Simulation summary

## AgAuS2 (P21/c)
r²SCAN shifted to the HSE06 gap results
α$_{direct}$ at λ = 589 nm: 27 per μm

## Na$_{3}$Sc(BO$_{3}$)$_{2}$ (P2$_{1}$/c, No. 14), absolute temperature 300 K
DFT-r2SCAN results
median mean free path (MFP) of heat-conducting phonons: 3.3 nm
median τ$_{ph}$ (heat carriers): 1.0 ps

## K6Co3Cl14 (P1)
DFT-HSE06 results
size of the largest magnetic moment inside any cobalt atomic sphere: 3.07 μ_B
size of the largest magnetic moment inside any chlorine atomic sphere: 0.18 μ_B

## SnSiSe4 (P-42c)
HSE06 + SOC results
n$_{i}$(600 K): 4.9e+14 cm^-3

## TaMnGe (Pnma, No. 62)
r²SCAN + SOC results
magneto-crystalline anisotropy energy density K$_{MCA}$: 1.55 MJ/m³
MCA energy: 0.43 meV per magnetic atom
anisotropy field: 6.8 T
magnetic hardness parameter √(K/(μ₀M_s²)): 2.45
theoretical limit of the magnetic energy product (BH)_max: 64 kJ/m³

## rhombohedral LaAlO3 (R-3c), Ca on La's site next to a vacancy of O
DFT-r2SCAN results
remark: a level of Ca_La–v_O may be missing
pairing energy (Ca$_{\mathrm{La}}^{-1}$ + Va$_{\mathrm{O}}^{+2}$ → (Ca$_{\mathrm{La}}$–Va$_{\mathrm{O}}$)$^{+1}$, energy cost of separating the pair): 0.42 eV
pairing energy (Ca$_{\mathrm{La}}^{-1}$ + Va$_{\mathrm{O}}^{+1}$ → (Ca$_{\mathrm{La}}$–Va$_{\mathrm{O}}$)$^{0}$, energy cost of separating the pair): 0.14 eV
pairing energy (Ca$_{\mathrm{La}}^{-1}$ + Va$_{\mathrm{O}}^{0}$ → (Ca$_{\mathrm{La}}$–Va$_{\mathrm{O}}$)$^{-1}$, energy cost of separating the pair): -0.09 eV

## mercury(II) hydroxide nitrate (P2$_{1}$/c, No. 14), Ag$_{\mathrm{Hg}}$, equilibrated with the crystal's decomposition phases
r²SCAN+rVV10 with HSE06 band edges results
ΔH$_{f}$ (E$_{F}$ = E$_{VBM}$ + E$_{g}$/2): 0.59 eV

## BaSr$_{4}$Ca$_{2}$ (C2/m, No. 12)
DFT-r2SCAN results
intraband plasma frequency: 0.73 eV
square root of the mean-square Fermi velocity: 1.72 ×10⁵ m/s
ρ$_{0λ}$ product: 173 ×10⁻¹⁶ Ω m²
min. plasma freq.: 0.51 eV
ω$_{p}$,max: 0.83 eV
ρ × λ (best axis): 135 ×10⁻¹⁶ Ω m²

## Cu2WO4 (P-1), Ta on W's site, site 2i at 0.49 0.07 0.82, in the growth that favours it most
r²SCAN with HSE06 band edges results
remark: further charges may be stable
ΔH$_{f}$ (E$_{F}$ = E$_{VBM}$ + E$_{g}$/2): 0.05 eV

## CuInTeS (Cc)
r²SCAN+rVV10 and r²SCAN results
m* (hole polaron): 0.92 mₑ

## LaSiP3 (P21/c)
HSE06 + SOC results
σ/τ in the direction of maximum conductivity at zero doping and T = 600 K: 5.6e-05 ×10¹⁸ per Ω m s
second-highest principal conductivity over scattering time at 600 K without doping: 5.5e-05 ×10¹⁸ per Ω m s
electrical conductivity divided by relaxation time (undoped, third-best conducting axis, 600 K): 1.7e-05 ×10¹⁸ per Ω m s

## MgB$_{2}$C$_{2}$ (Cmce, No. 64), Al$_{\mathrm{C}}$, on the 16g position, fractional coordinates 0.12, 0.17, 0.22
DFT-HSE06 results
remark: further charges may be stable
(+2/+3) CTL above the VBM: 0.73 eV
(+2/+3) CTL below the CBM: 1.16 eV
(+1/+2) CTL above the VBM: 0.90 eV
(+1/+2) CTL below the CBM: 0.99 eV
(0/+1) CTL above the VBM: 1.84 eV
(0/+1) CTL below the CBM: 0.05 eV

## Ag2TcF8 (C2/m)
DFT-r2SCAN results
stiffness constant D in the magnon dispersion E = Dq²: 557 meV Å²
A$_{ex}$: 1.5 pJ/m

## WTcTe4 (P1)
r²SCAN+rVV10 results
magnetization M: 0.00 μ_B/atom

## Rb (Im-3m)
LAK results
G (polycrystalline average): 0.984 GPa
tensile modulus (isotropic): 2.66 GPa
Poisson's ratio (polycrystalline average): 0.352
elastic stiffness coefficient c$_{11}$: 3.5 GPa
elastic stiffness coefficient c$_{12}$: 2.7 GPa
elastic stiffness coefficient c$_{13}$: 2.7 GPa
observed: shear modulus 0.91 GPa (bcc), Young's modulus 2.34 GPa, Poisson's ratio 0.3 (bcc), C11 2.96 GPa (bcc), C12 2.5 GPa (cubic, single crystal, 170 K)

## R-3m SrZrN2(10-14) on Fm-3m CaO(100)
r²SCAN+rVV10 results
interfacial dipole shift: 0.32 eV